Simulation summary

| compound | functional | result |
|---|---|---|
| GaAs0.375Sb0.625/In0.75Ga0.25As on InP0.875Sb0.125(001) | HSE06 + spin-orbit coupling | conduction-band offset (In0.75Ga0.25As minus GaAs0.375Sb0.625) -0.574 eV; valence-band offset (GaAs0.375Sb0.625 minus In0.75Ga0.25As) 0.438 eV; theoretical bandgap of GaAs0.375Sb0.625 0.562 eV; theoretical bandgap of In0.75Ga0.25As 0.426 eV |
| In0.3125Ga0.6875Sb–AlSb heterointerface on a (001) GaSb substrate | HSE06 + spin-orbit coupling | conduction-band offset (AlSb minus In0.3125Ga0.6875Sb) 0.557 eV; valence-band offset (In0.3125Ga0.6875Sb minus AlSb) 0.548 eV; theoretical bandgap of In0.3125Ga0.6875Sb 0.351 eV; theoretical bandgap of AlSb 1.456 eV |